According to PBEsol, an extra O atom at an interstitial site in a stack of monoclinic HfO2(010) between W(110) electrodes (2.5 Å inside the electrode from interface 1, 9.4×10¹³ per cm²) (remark: one site in one model) has a Q_Bader(O) of -1.28 e.
At the LAK level, O_C in the TaC(001)–m-HfO2(001)–TaC(001) capacitor stack (1.1 Å from the electrode's outer plane at interface 1, at a site bonded to 1 Hf + 5 Ta, 7.5×10¹³ per cm²) (remark: one site in one model; the defect moves or rebonds away from this site; includes another atom's leaving its site) shows a Q_Bader(O) of -1.37 e.
At the PBEsol level, interstitial O in a stack of orthorhombic Hf0.5Zr0.5O2 between TiN(111) electrodes (2.6 Å inside the electrode from interface 1, 6.3×10¹³ per cm²) (remark: one site in one model; only metastable here) shows a Q_Bader(O) of -1.15 e.
According to HSE06, interstitial O in a stack of monoclinic HfO2(001) between TiN(111) electrodes (3.5 Å inside the electrode from interface 1, 6.3×10¹³ per cm²) (remark: one site in one model; the defect moves or rebonds away from this site; only metastable here) has a Q_Bader(O) of -1.49 e.
According to PBEsol, interstitial O in a TiN(001)/a-ZrO2/TiN(001) stack (3.2 Å inside the electrode from interface 1, 8.6×10¹³ per cm²) (remark: one site in one model) has a Q_Bader(O) of -1.10 e.
At the LAK level, interstitial-type O defect in an electrode/dielectric/electrode stack of TaN(001) and amorphous SiO2 with 4.0 more O per square nanometre (3.3 Å inside the electrode from interface 1, 8.0×10¹³ per cm²) (remark: one site in one model) shows a Q_Bader(O) of -1.32 e.
At the r²SCAN level, oxygen substituting for arsenic (O_As) in zinc-blende GaAs [F-43m, No. 216] shows a Bader charge on O for defect charge state q = +1 of -1.27 e, a Bader charge on O for defect charge state q = 0 of -1.27 e and a Bader charge on O for defect charge state q = -1 of -1.30 e.
At the r2SCAN+rVV10 level, oxygen substituting for selenium (O_Se) in 2H-MoSe2 [P63/mmc, No. 194] shows a Bader charge on O for defect charge state q = 0 of -1.08 e.
At the r²SCAN level, oxygen in an interstitial position (O_i) in Ge1 Si3 [P-4m2, No. 115] (an ordered alloy) (remark: may be far off, from a poor partition) shows a Bader charge on O for defect charge state q = 0 of -1.72 e.
According to r2SCAN+rVV10, interstitial O in 2H-WSe2 [P63/mmc] has a Bader charge on O for defect charge state q = 0 of -1.19 e.
At the r2SCAN+rVV10 level, a neutral O atom on N's site in clean GaN(10-10), strained by +3.0% in its plane (1.40 nm² cell) (remark: includes a rearrangement of the surface) shows a Bader charge of the O atom (in the fourth atomic layer) of -1.34 e.
At the PBEsol level, interstitial O in a TiN(001)/a-Ta2O5/TiN(001) stack (2.2 Å inside the electrode from interface 1, 8.6×10¹³ per cm²) (remark: one site in one model; the defect moves or rebonds away from this site) shows a Q_Bader(O) of -1.36 e.